Simulation summary

an O vacancy in amorphous InGaZnO4 of low density (5.24 g/cm³), Fermi level at the conduction band minimum, against ½O2 / r2SCAN (remark: a learned potential made the glass; not checked against measurements) / standard deviation over samples of the lowest formation energy plus long-range migration barrier (charge +2): 0.26 eV
O vacancy in amorphous In–Ga–O with a cation ratio In:Ga of 1:2, EF − E_CBM = 0, Δμ = 0 with respect to ½O2 / HISS (remark: a learned potential made the glass; not checked against measurements) / standard deviation over samples of the lowest formation energy plus long-range migration barrier (charge +2): 0.27 eV